Simulation summary

| Formula | Symmetry | System | Functional | Remark | Result | lab value |
|---|---|---|---|---|---|---|
| Sr2CP2Cl2 | C2/m | - | PW91 | without LO-TO splitting | top zone-centre optical mode 1276 cm⁻¹ | - |
| defect chalcopyrite ZnIn2Se4 | - | +2% biaxial strain parallel to (001) | HSE06+D3(BJ) | - | computed minimum direct band gap 1.951 eV | unstrained ZnIn2Se4 (thiogallate, I-4): smallest direct gap = 1.82 eV (300 K, optical) |
| hexagonal BN | - | - | GFN1-xTB (tight binding) | - | bulk modulus B 127 GPa | bulk modulus = 36.5 GPa (hexagonal (graphite-like), 300 K) |
| Al2NP | R-3m | - | LDA (VWN) | - | density of states N(E) averaged over approximately EF ± 0.2 eV 0.205 states/eV per atom; Fermi velocity averaged over the Fermi surface 8.245 10⁵ m/s | - |